First-principles data

According to DFT-r2SCAN, LaScPS (R3m) (on the lattice of LaYPS) has a bulk resistivity at room temperature of 26.0 μΩ·cm.
According to DFT-PBEsol, CaScZnGa (F-43m) has a bulk resistivity at room temperature of 25.0 μΩ·cm.
According to DFT-PBEsol, AgPtY2 (Amm2) has a bulk resistivity at room temperature of 20.0 μΩ·cm.
At the DFT-r2SCAN level, InRu3Ti2 (P4/mmm) shows a bulk resistivity at room temperature of 12.1 μΩ·cm.
At the DFT-r2SCAN level, Sn3NiCa (I4mm) shows a bulk resistivity at room temperature of 24.2 μΩ·cm.
At the DFT-PBEsol level, SnIn3Ba2 (Cm) (constrained to the Sr2In3Sn lattice) shows a bulk resistivity at room temperature of 91.8 μΩ·cm.
At the DFT-r2SCAN level, TiMo2Al (Ama2) shows a bulk resistivity at room temperature of 104.8 μΩ·cm.
At the DFT-PBEsol level, NbVN2 (Imm2) (-1.2% uniaxial strain along [001]) (remark: doubtful) shows a bulk resistivity at room temperature of 25.6 μΩ·cm.
At the DFT-PBEsol level, Sc6Mg2O (Fm-3m) shows a bulk resistivity at room temperature of 65.5 μΩ·cm.
At the DFT-PBEsol level, ZnCaSi3 (I4mm) shows a bulk resistivity at room temperature of 18.1 μΩ·cm.
According to DFT-r2SCAN, TaNiSi (P-62m) has a bulk resistivity at room temperature of 121.8 μΩ·cm.
At the DFT-PBEsol level, MnP-type NiSi (+2.25% strain along the [010] axis, no transverse cell relaxation) shows a bulk resistivity at room temperature of 8.8 μΩ·cm. Experiment gives unstrained NiSi (Pnma) a resistivity of 14 μΩ cm.
According to DFT-r2SCAN, CuPtSr2As2 (P-6m2) (remark: doubtful) has a bulk resistivity at room temperature of 41.1 μΩ·cm.
According to DFT-PBEsol, YLiAu4 (R3m) has a bulk resistivity at room temperature of 66.1 μΩ·cm.
According to DFT-PBEsol, SrPdGa (P-6m2) has a bulk resistivity at room temperature of 26.7 μΩ·cm.
At the DFT-r2SCAN level, NbTaAl10 (P312) shows a bulk resistivity at room temperature of 44.2 μΩ·cm.